Computed values

ordered Mg0.5Zn0.5O (Pmc2_1), lanthanum-for-zinc substitution, ordered phase of the alloy | DD-RSH-CAM | nearest-neighbour La–O distance, charge state +1: 2.23 Å | off-centre displacement of the La atom at charge +1: 0.06 Å
ordered Hf0.5Zr0.5O2 (Cmmm), lanthanum-for-hafnium substitution | r2SCAN meta-GGA | nearest-neighbour La–O distance, charge state +1: 2.28 Å | off-centre displacement of the La atom at charge +1: 0.48 Å